First-principles data

| Crystal | Symmetry | System | Theory | Remark | Result |
|---|---|---|---|---|---|
| RuNbN2 | P3m1, trigonal | - | BLYP | - | mean density of states in a window of roughly ±0.2 eV centred on EF 0.409 states/eV per atom; mean carrier speed at the Fermi energy 5.186 10⁵ m/s |
| VIrSi2 | Pmc2_1, orthorhombic | biaxially strained by -1% in the (001) plane | rev-vdW-DF2 | - | mean density of states in a window of roughly ±0.2 eV centred on EF 0.502 states/eV per atom |
| NiPt3Si4 | Pm, monoclinic | biaxially strained by +1.2% in the (001) plane | DFT (PBE) | - | mean density of states in a window of roughly ±0.2 eV centred on EF 0.271 states/eV per atom; strain energy 3.167 meV per atom; average of the two in-plane principal stresses (tension taken as positive) 2.949 GPa |
| rock-salt AgF | Fm-3m, cubic | ε_[001] = -2.4%, uniaxial | TPSS | doubtful | mean density of states in a window of roughly ±0.2 eV centred on EF 0.185 states/eV per atom |